Calculated properties

A Ti substitutional on Sc in a sheet of ScSe$_2$ (1 in 12) was studied in r²SCAN, where its electron affinity (EA) equals 5.08 eV.